formula	symmetry	case	method	remark	result
substrate-free GeO2 film (tetragonal rutile, P42/mnm) with (110) orientation and 4 layers of cations	-	2×1 supercell, 5 H2O adsorbed on each surface per 36 Å² cell	r2SCAN+rVV10	the same calculation in HSE06 missed its lab check; some molecules are loosely bound and turn easily; sensitive to the arrangement of H; the k-mesh can miss a band edge	IE from the bulk valence band edge (two-face mean) 5.54 eV
the reaction N2* → 2 N* on Si-terminated tetragonal MoSi2(112) precovered with 9.7 N per nm²	-	1.24 nm² cell	harmonic transition-state theory on r2SCAN+rVV10//rev-vdW-DF2	the same calculation in rev-vdW-DF2 missed its lab check on clean surfaces' barriers; the layer has a lower arrangement that the search missed; the surface itself rearranges; may include a further rebuilding of the surface	log10 of the reactive sticking probability at 300 °C, assuming no blocking by the layer -7.5
gaseous PtO3⁺	-	doublet, cation of: platinum trioxide	ωB97X-D3(BJ)	-	harmonic normal-mode frequency no. 1 of 6 counted from the lowest 211 1/cm; harmonic normal-mode frequency no. 2 of 6 counted from the lowest 227 1/cm; harmonic normal-mode frequency no. 3 of 6 counted from the lowest 263 1/cm; harmonic normal-mode frequency no. 4 of 6 counted from the lowest 719 1/cm; harmonic normal-mode frequency no. 5 of 6 counted from the lowest 800 1/cm; harmonic normal-mode frequency no. 6 of 6 counted from the lowest 849 1/cm
Ga/Ta co-substituted Pca2₁ Hf0.5Zr0.5O2 (Ga on 12.5% of cation sites, Ta on 12.5% of cation sites)	-	zero stress, single Hf12Zr12Ga4Ta4O64 SQS, homogeneous polarization switching via the tetragonal phase	DFT (LDA)	not checked against measurements; the tetragonal structure is distorted	ΔE_sw (switching barrier) 21.5 meV per formula unit; relative energy of the reversed state (initial state = 0, dopants not redistributed) -5.9 meV per formula unit; P_sp (half the switching charge along c) 44.9 μC/cm2
silicon (amorphous, hydrogenated, 10 at.% H, cell formula H12Si108)	-	reaction Si-H + HF → Si-F + H2 of one molecule with one Si-H bond, at one 1.5 Å bond picked for a low product, with the attacked Si bonded to 1 H and 3 Si, and the leaving H to 1 Si	PBE0-D3(BJ) on r2SCAN+rVV10 geometries	not checked against measurements; a learned potential made the glass; some cells of the glass have a lower form	pre-reactive complex energy relative to the separated reactants (free molecule and empty glass) -0.29 eV
α-Al2O3	R-3c	Sb on Al's site, in its lowest form at each charge	DFT-r2SCAN	not checked against measurements	defect relaxation volume in charge state +2 at E_F = E_VBM 9.8 Å^3; relaxation volume in charge state +2 with the Fermi level at the conduction band minimum 25.7 Å^3; slope of defect formation energy vs. (001) biaxial tensile strain, charge state +2, Fermi level at VBM -84 meV/%; strain coefficient of the formation energy for uniaxial stress along [100], tension positive, charge state q = +2, E_F = VBM -30 meV/%
HfSiO4	I41/amd	Cu migration by the interstitial mechanism, path: the lowest for long-range travel along one line, charge +2	DFT-HSE06	not checked against measurements	diffusion barrier 0.32 eV; pressure derivative of the migration barrier, dE_m/dP 0.9 Å^3
tetragonal (P42/nmc) phase of Hf0.5Zr0.5O2 doped with Gd on 6.25% of cation sites, with 1.56% of the O sites vacant for charge compensation	-	in-plane lattice fixed to the polar phase's (001) plane at +1% biaxial strain, most stable orientation of this phase, one Hf15Zr15Gd2O63 special quasirandom structure	DFT (LDA)	the same calculation in r2SCAN+rVV10 missed its lab check; the tetragonal cell is distorted, and is tetragonal only on average	relative energy (polar Pca2_1 film = 0) 23.7 meV per formula unit
a-SiO_x with x = 1.5 (simulation cell: Si44O66)	-	reaction Si-O + HF → Si-F + H-O of one molecule with one Si-O bond, one Si–O–Si linkage of 121° picked for low TS energy, reacting bond 1.66 Å, with 3 O and 1 Si on the attacked Si and 2 Si on the leaving O	r2SCAN+rVV10	barely checked against measurements; the glass is a bond-switching model; probably about 0.2 eV too low, to judge by coupled cluster on molecules; the highest of 2 saddles	energy of the activated complex relative to the free gas and the bare glass 0.20 eV; activation energy relative to the molecule's lowest-energy state next to the bond 0.75 eV
single HF molecule on a pristine freestanding hexagonal SiO2 bilayer	-	-	HSE06-D3(BJ) on r2SCAN+rVV10 geometries	r2SCAN+rVV10 missed its lab check on the few such cases measured; partly strain, at r2SCAN+rVV10's lattice constant	ΔE_TS for permeation (vs. free gas) 0.098 eV; penetration barrier relative to the physisorption minimum 0.248 eV; E(highest point of passage) − E(well inside the opening) 0.32 eV
one ruthenium atom on free-standing graphene with a six-atom hole (one ring) whose 6 rim atoms each carry one fluorine atom	-	-	HSE06+rVV10 on r2SCAN+rVV10 geometries	the same calculation in r2SCAN+rVV10 missed its lab check; the highest hop lies on one face, not in the crossing	transition-state energy relative to the isolated atom, for passage through the sheet 0.17 eV; energy relative to an adatom on the pristine sheet at the transition state for passing through 1.53 eV
Si	Fd-3m	B on Si's site at the intrinsic stacking fault on (111), charge 0, with its carrier, as in a heavily doped crystal	r2SCAN (VASP)	-	relaxation volume at a bulk-like site far from the fault plane -18.1 Å^3
rutile TiO2 with 1 La for Ti and 1 F for O in 8 formula units	-	lowest arrangement found, stress-free, space group P1, the ideal rutile cell's axes a ≤ b	DFT (LDA)	the same calculation in PBEsol on the r2SCAN+rVV10 structure missed its lab check; the rutile cell is partly reconstructed	high-frequency dielectric constant along a 5.54; ε_∞ along b 5.50; electronic (ion-clamped) permittivity along c 6.35
TaSi2	P6222	interstitial manganese (Mn(i)) diffusion	DFT-r2SCAN	not checked against measurements	migration energy along [001] 2.17 eV; 3D migration barrier 2.32 eV; solution energy at the highest saddle point, relative to bulk Mn 4.54 eV
O vacancy plus added SH near the interface between amorphous Al2O3 and the amorphous InGaZnO4 beneath it	-	d_int = 0.2 Å (in a-InGaZnO4, from interface #1)	DFT-HSE06	one site in one model; the passivant doesn't stay bonded at the defect; this method missed its lab check	one third of the trace of the 33S hyperfine tensor A, atom with the most spin, charge state +4 20.0 MHz
InAs	-	Hf(In) center, charge state +1	DFT-PBEsol	the host's gap nearly or wholly closes in this functional	force constant k of the Hf–As stretch (4 nearest As atoms) 7.3 eV/Å²
the aqueous conversion of [Pb(H2O)6]²⁺ (distorted pentagonal pyramidal, singlet) to [Pb(H2O)3]²⁺ (trigonal pyramidal, singlet)	-	balanced by liquid water	PBE0-D3(BJ)/SMD//B3LYP-D4 with no outer waters	not checked against measurements	Gibbs energy change under standard-state conditions at 25 °C -2.8 kJ mol⁻¹
non-crystalline InGaZnO4	-	Ga atom (bonded to 4 O; 3.72 Å from the defect) at interstitial H (charge -1; as H on metal; nearest metals Zn at 1.6 Å, Zn at 1.8 Å, In at 2.7 Å, In at 2.7 Å and Zn at 3.2 Å)	DFT-r2SCAN	not checked against measurements; a learned potential made the glass; usually not the lowest form at this charge; includes a lasting rearrangement of the glass; without the cell's charged background, about 0.2 eV higher per unit of positive charge; with the core hole its sign may differ	Ga 1s binding energy shift in the initial-state approximation, relative to the Ga mean in the pristine film -0.29 eV; change in the atom's initial-state Ga 1s binding energy on introducing the defect -0.10 eV
the gas-phase dissociative electron attachment e⁻ + TaOF2 → TaOF + F⁻	-	-	B2GP-PLYP-D3(BJ)//ωB97X-D3(BJ)	not checked against measurements	thermochemical threshold E_th(0 K) 3.38 eV
Ba-substituted perovskite SrTiO3 (4 Ba on Sr sites per 8 formula units)	-	one quasi-random cell, (001) film at +3% biaxial strain, space group Ama2, pseudocubic axes a ≤ b, single domain at 0 K and fixed strain	r2SCAN+rVV10 with PBEsol's Born charges and ε∞	this method missed its lab check; for one orientation of the dopants; the cell is polar, so this may be a frozen ferroelectric's response; omits the quantum motion that keeps real SrTiO3 non-polar	average static dielectric constant 44.8; out-of-plane static κ 67.1; static relative permittivity along the a axis 33.6; zero-frequency dielectric constant for E ∥ b 33.6; zero-frequency relative permittivity for E ∥ c 67.1
CH2N* → CH2* + N* on Al/Rh-terminated RhAl(110)	-	-	rev-vdW-DF2	-	breaking C-N bond distance at the TS 2.21 Å; ν‡ (magnitude of the imaginary frequency, fixed slab) 285 1/cm; q_Bader(ads) at the TS -1.72 e; ΔE_ZPE‡ for the forward reaction -0.11 eV
gas-phase reaction WO3 → WO2 + O	-	-	ωB97M(2)//PBE0-D3(BJ)	not checked against measurements	enthalpy of reaction at 298 K 594.5 kJ mol⁻¹
(3 NH2 + 1 NH3) per 4 top Al atoms on AlN(0001)	-	HfI4 adsorbed, 1.00 nm² slab cell, gas phase at 10 Pa	transition-state theory on optB88-vdW//r2SCAN+rVV10	not checked against measurements; the polar slab has an unscreened field	common logarithm of the fraction of sites occupied by the intact molecule at equilibrium at 250 °C, disregarding reactions -1.8
gas-phase reaction HfI4 + SiH3NHSiH3 → Hf(N(SiH3)2)I3 + HI	-	second reactant: a molecular model of an imide bridge; surface modeled: silicon nitride	PW6B95-D3(BJ)//ωB97X-D3(BJ)	not checked against measurements; the new group bends back onto the metal, which a surface may not allow	ΔH_rxn at 298 K 34.8 kJ mol⁻¹
gaseous BMe2(NEtMe)	-	name: (ethylmethylamino)dimethylborane	binary-encounter-Bethe (BEB) theory on Hartree-Fock orbitals with an ωB97M-V threshold	not checked against measurements	σ_ion (total, electron impact, 10 eV) 0.179 Å²; σ_ion (total, electron impact, 12 eV) 0.525 Å²; σ_ion (total, electron impact, 15 eV) 1.73 Å²; σ_ion (total, electron impact, 20 eV) 5.67 Å²; σ_ion (total, electron impact, 30 eV) 11.6 Å²; σ_ion (total, electron impact, 50 eV) 16.7 Å²
parallel bilayer of HfS2 sliding from AbC AbC to AbC BcA stacking	-	atomic planes listed from the bottom, A/B/C for anions and a/b/c for cations	optB86b-vdW	not checked against measurements	lattice constant (fixed at the monolayer value) 3.612 Å
dissociative (e,2e) reaction of gas-phase CHFI leading to neutral CHF and the I⁺ ion	-	-	r2SCAN-D4//ωB97X-D3(BJ)	not checked against measurements	thermochemical threshold E_th(0 K) 12.81 eV
gas-phase reaction Al(dmap)Cl2 → Al(CH3N(CH2)CH3)Cl2 + CH3CHO	-	dmap: 1-dimethylamino-2-propoxide	ωB97M-V//PBE0-D3(BJ)	this method missed its lab check on main-group barriers; the saddle lies below the separated products	ΔH‡_298 (single step) 260.0 kJ mol⁻¹
undercoordinated Si atom with three Si neighbours near the interface of a HfO2/SiO2 stack on Si(001)	-	0.6 Å into the Si from interface 4, the lower (001) face of Si against SiO2, total charge 0, reaction: Si-H + H2O → Si-OH + H2	DFT-HSE06	one path at one site in one model; an end point may not be fully relaxed; more than one step, with one saddle converged; the path dips below its start; not checked against measurements	forward activation energy 1.65 eV
substrate-free SnO2 film (tetragonal rutile, P42/mnm) with (101) orientation and 6 layers of cations	-	O → 2 Cl substitution, 1 per 27 Å² on each side	one-shot HSE06 on r2SCAN+rVV10 orbitals and geometries	this method missed its lab check; the k-mesh can miss a band edge	IE from the bulk valence band edge (two-face mean) 9.32 eV
the aqueous equilibrium [CrF2(H2O)4]⁺ ⇌ [CrF2(OH)(H2O)3] + H⁺	-	-	PBE0-D3(BJ)/SMD//B3LYP-D4 with 12 explicit outer waters	the same calculation in ωB97M-V/SMD missed its lab check; the method's mean absolute error on like measurements is 2.2 log units	ionisation constant pKa at 25 °C 2.1
bare W(110)	-	reaction H2O → OH* + H* (dissociative adsorption), 1.13 nm² cell	transition-state theory on rev-vdW-DF2//r2SCAN+rVV10	r2SCAN+rVV10 missed its lab check on barriers	log10 of the rate coefficient in s⁻¹ for crossing the barrier out of the adsorbed state at 100 °C 8.4; log10 of the rate coefficient in s⁻¹ for crossing the barrier out of the adsorbed state at 200 °C 9.2; log10 of the rate coefficient in s⁻¹ for crossing the barrier out of the adsorbed state at 300 °C 9.7; log10 of the rate coefficient in s⁻¹ for crossing the barrier out of the adsorbed state at 400 °C 10.1